First-principles data

| Compound | Symmetry | Case | Functional | Remark | Result |
|---|---|---|---|---|---|
| theta-Al<sub>2</sub>O<sub>3</sub> | - | (Hf<sub>Al</sub> + H<sub>i</sub>) complex, charge -2, Cs symmetry, local vibrational mode: the highest of 3 | r²SCAN | - | isotope shift of the harmonic wavenumber (D in place of the defect's H) -476.2 cm-1; harmonic H/D wavenumber ratio (D in place of the defect's H) 1.389 |
| hexagonal La<sub>2</sub>O<sub>3</sub> | P-3m1, No. 164 | point defect Cr<sub>La</sub>, charge -1, spin 2, about C1 symmetry, nucleus: O with 1 Cr at 2.05 Å and 3 La at 2.36 to 2.38 Å, 2.05 Å from the atom with the most spin | HSE | - | net p spin on the atom (in its PAW sphere) -0.002 electrons |
| an O vacancy near the interface of SiO2 on the polar faces of GaN | - | 6.1 Å into the amorphous SiO2 from interface 1, the Ga face, (0001), of GaN against SiO2, total charge 0, reaction: Si-Si + a free H atom → Si• + H-Si, or a bridge of H | RPBE | one path at one site in one model; the start was held apart, and is no minimum; a doubtful saddle; no saddle lies above both ends; not checked against measurements | forward barrier 0.00 eV |
| orthorhombic TaIr | Pmma, No. 51 | - | GGA-PBEsol | not checked against measurements; the lattice has imaginary phonons at 295 K in one or more functionals | Fermi surface area summed over both spins 35.4 Å⁻²; mean Fermi velocity 5.33 ×10⁵ m/s; density of states at the Fermi level 0.717 states/(eV atom) |
| AlF<sub>3</sub> | - | recoiling F atom, 176-atom α-AlF<sub>3</sub> supercell at 0 K, 2-fold Al-coordinated recoil atom, kicked ≈3° from a bond, in towards the neighbour, 3° to the nearest bond, 124° off the c axis, b = 0.1 Å for the Al atom 1.8 Å ahead | r²SCAN molecular dynamics | the pseudopotentials are a few % off in the closest collision | greatest kinetic energy of any other atom (after a recoil of 51.4 eV) 37.7 eV; greatest kinetic energy of any other atom (after a recoil of 56.3 eV) 41.5 eV |
| monoclinic Ga<sub>2</sub>O<sub>3</sub> | - | (Be<sub>Ga</sub> + Hf<sub>Ga</sub>) complex, defect charge 0, Ga sites with CN = 6 (host Ga–O 1.94–2.08 Å) and CN = 4 (host Ga–O 1.84–1.87 Å) | r²SCAN | such values missed their lab check | initial-state O 1s binding-energy shift from the perfect crystal (mean over 2 atoms 3.1 Å from the defect's centre) 0.12 eV; initial-state O 1s binding-energy shift from the perfect crystal (one atom 3.8 Å from the defect's centre) 0.03 eV |
| interstitially incorporated Nb in amorphous Ta<sub>50</sub>Si<sub>20</sub>N<sub>30</sub> | - | initially placed in the largest voids and relaxed, averaged over sites | PBEsol on r²SCAN geometries | the same calculation in r2SCAN missed its lab check; a learned potential made the glass; single hops understate the barrier to diffusion | barrier of the easiest single hop 1.68 eV |
| reaction Ni(dmap)2* → Ni(CH3N(CH3)CH2C(CH3)O)(dmap)* + H* on Ni/Si-terminated NiSi(111) precovered with 3.9 I per nm² | - | 1.54 nm² cell, dmap: 1-dimethylamino-2-propoxide | harmonic transition-state theory on rev-vdW-DF2 | this method missed its lab check on clean surfaces' barriers; the saddle has no imaginary mode on a rigid slab; any barrier to entering the layer is left out; may be too fast, as any rise to the separated fragments isn't counted | log10 of the reaction probability per collision from the gas (300 °C, if the layer doesn't block it) 0.0 |
| Sc_Hf defect in a Mo(110)/monoclinic HfO<sub>2</sub>(010)/Mo(110) capacitor (O excess of 5.6 nm⁻²) | - | distance to the outermost electrode plane 3.2 Å, interface 1, in HfO<sub>2</sub> (monoclinic), coordination 7 O, sheet density 9.4×10¹³ cm⁻² | LAK | one site in one model | number of Bader electrons that the electrode gains from the defect -0.39; Bader charge of the Sc atom 2.15 e |
| amorphous In-Zn oxide (In:Zn = 2:1) | - | O atom (bonded to 3 In; 2.62 Å from the defect) at interstitial H (charge +1; as a hydroxyl; nearest metals Zn at 2.4 Å, In at 2.8 Å, In at 2.8 Å, In at 2.9 Å and In at 3.2 Å) | r²SCAN | not checked against measurements; a learned potential made the glass; without the cell's charged background, about 0.2 eV higher per unit of positive charge; with the core hole its sign may differ | initial-state O 1s binding-energy shift (relative to its element's mean in the defect-free film) -0.27 eV; initial-state O 1s binding-energy shift (relative to the same atom without the defect) -0.09 eV |
| cubic ZrN | Fm-3m, No. 225 | relaxed [100] tensile loading at a fixed hydrostatic pressure of 8 GPa, with the pressurized crystal as the stress and strain reference | r²SCAN | not checked against measurements; approximate; only a few wavevectors were tested | true stress at the first instability (by a soft phonon) 33.4 GPa; engineering tensile strain at the first instability 9.6 % |
| an O vacancy with added H near the interface of SiO2 on Si0.75Ge0.25(001) strained to Si | - | 0.4 Å into the amorphous SiO2 from interface 1 | HISS | one site in one model; its depth differs with its charge; not checked against measurements | passivation reaction energy (negative if exothermic) exchanging atoms with H2 molecules (Fermi level at mid-gap of Si0.75Ge0.25) 0.77 eV |
| an extra Al atom in amorphous La2Hf2O7 | - | charge +3, mean over cells | r²SCAN | not checked against measurements; a learned potential made the glass; a lower path may be missing | barrier to migrate 10 Å from its lowest site 3.13 eV |
| AlHF* on Pt(111) | - | - | rev-vdW-DF2 | some starts fell apart, so it may be short-lived | net Bader charge on the adsorbate 0.74 e; work function change on adsorption (one adsorbate per 1.29 nm²) 0.26 eV; highest harmonic wavenumber of the adsorbate 1841 cm-1 |
| bond cleavage in adsorbed CH<sub>3</sub>O yielding CH<sub>3</sub>* + O* on the Mo/Si termination of tetragonal MoSi<sub>2</sub>(110) | - | - | harmonic transition-state theory on rev-vdW-DF2 | this method missed its lab check on barriers | log10 of the forward rate constant in s⁻¹ (200 °C) 0.4; log10 of the forward rate constant in s⁻¹ (300 °C) 2.5; log10 of the forward rate constant in s⁻¹ (400 °C) 4.0; log10 of the backward rate constant in s⁻¹ (300 °C, per site at unit coverages) -3.9 |
| amorphous In-Ga-Zn-O (In:Ga:Zn = 1:3:2) | - | Ga atom (bonded to 5 O; 3.88 Å from the defect) at an O vacancy (charge 0; the missing O was bonded to 1 In, 2 Ga and 1 Zn; nearest metals In at 1.6 Å, Ga at 2.0 Å, Zn at 2.1 Å, Ga at 2.2 Å and Zn at 3.6 Å) | HSE06 on r²SCAN geometries | such values missed their lab check; a learned potential made the glass | quadrupole coupling C_Q of ⁷¹Ga -20.3 MHz |
| MeOH adsorbed on bare InAs(110) | - | coverage 0.64 per nm², intact | r²SCAN+rVV10 | - | net Bader charge on the adsorbate 0.00 e; vacuum level shift on adsorption -0.37 eV |
| gaseous La(OH)(OEt)2⁺ | - | doublet, cation of: diethoxo(hydroxo)lanthanum | ωB97X-D3(BJ) | - | lowest Hirshfeld spin population on one ethoxo ligand 0.01; highest Hirshfeld spin population on one ethoxo ligand 0.97 |
| Al(CH<sub>3</sub>)<sub>2</sub>Cl* → Al(CH<sub>3</sub>)<sub>2</sub>* + Cl* on Al/Co-terminated CoAl(110) with 6.6 Cl per nm² already adsorbed | - | in-plane cell area 0.91 nm² | harmonic transition-state theory on optB88-vdW//rev-vdW-DF2 | the same calculation in rev-vdW-DF2 missed its lab check on clean surfaces' barriers; an adsorbed state may be short-lived; the program warned about an electronic state; the layer rearranges into a higher form than its reference, and a lower one may exist; no saddle, and the path may rise further; may be too fast, as any rise to the separated fragments isn't counted | log10 of the forward rate constant in s⁻¹ (200 °C) 8.1; log10 of the forward rate constant in s⁻¹ (300 °C) 8.9; log10 of the forward rate constant in s⁻¹ (400 °C) 9.4 |
| SiO<sub>2</sub>/Si(001) structure after nitridation | - | Si atom (bonded to 1 F at 1.58 Å and 3 O at 1.61 Å; bonded to the added F; 5.7 Å into the amorphous SiO2 from the other interface) at a Si dangling bond (backed by three O) with added F (charge 0; 5.6 Å into the amorphous SiO2 from the interface) in a stack | HSE06 ΔSCF | atoms' shifts narrowly missed their lab check; one small model of the interface; the frozen core made Si's shifts 12% too large in test molecules | core-level Si 2p binding-energy shift (relative to the same atom without the defect) 1.03 eV |
| CH<sub>4</sub> on Al/Ir-terminated IrAl(110) with 7.8 preadsorbed CH<sub>3</sub> per nm² | - | in-plane cell area 1.02 nm² | optB88-vdW//rev-vdW-DF2 | the same calculation in rev-vdW-DF2 missed its lab check on clean surfaces | adsorption energy (negative if bound) -0.16 eV; change in adsorption energy from the clean surface (positive if weaker) -0.01 eV |
| (CH<sub>3</sub>)<sub>3</sub>CNH<sub>2</sub>(ads) on C<sub>2</sub>H<sub>5</sub>-precovered Ru(0001) with a C<sub>2</sub>H<sub>5</sub> areal density of 4.9 × 10^14 cm⁻² | - | in-plane cell area 1.02 nm² | r²SCAN+rVV10//rev-vdW-DF2 | the same calculation in rev-vdW-DF2 missed its lab check on clean surfaces; the layer rearranges into a higher form than its reference, and a lower one may exist; the layer has a lower arrangement that the search missed; the search may have missed a lower arrangement of the layer | adsorption energy (negative if bound) -0.70 eV; change in adsorption energy from the clean surface (positive if weaker) 0.95 eV |
| Si-O bond-breaking reaction in wet etching of As-doped oxide (modeled as a Si(OH)<sub>3</sub>-OAs(OH)<sub>2</sub> cluster) by aqueous H<sub>2</sub>PO<sub>4</sub>⁻ | - | 3 additional explicit water molecules, 1 M etchant, associative mechanism | ωB97M-V/SMD//B3LYP-D4 | this method missed its lab check | Gibbs energy barrier at 25 °C (largest rise from the reactants or any minimum reached first) 56.7 kJ/mol; log10 of the Eyring rate per bond in s⁻¹ (25 °C, 1 mol/L of etchant) 2.9; log10 of the second-order Eyring rate constant per bond in L mol⁻¹ s⁻¹ (25 °C, dilute limit) 2.9 |
| (-111)-oriented monoclinic HfO<sub>2</sub> after surface hydroxylation (2.3 × 10¹⁴ terminal and 2.3 × 10¹⁴ bridging OH groups/cm²) | - | N atom (in C6H19N3OTa; bonded to 2 C and Ta, and to Hf of the surface) of the adsorbed product of the step O-Ta(NMe2)4* + H2O → O-Ta(NMe2)3(OH)* + HNMe2 (earlier: Ta(NMe2)5 binds at O-H and loses NMe2 as HNMe2), surface coverage 0.76 nm⁻² | HSE06 ΔSCF on r²SCAN+rVV10 geometries | not checked against measurements; the product may have lower forms | core-level N 1s binding-energy shift (relative to N bonded to 2 C and Ta in gaseous Ta(NMe2)5, a mean over 5 such atoms) 0.41 eV |